DFT results

At the PBEsol level, LiBiBa6N2 (space group P-6m2) shows an energy of mixing from LiBa3N and BiBa3N in the P63/mmc structure of 41.96 meV/atom.